First-principles data

GdNi₄Si in Cmmm by r²SCAN => site moments (Gd) 7.02 μB
KRaGdWO6 in F-43m by r²SCAN => site moments (Gd) 6.85 μB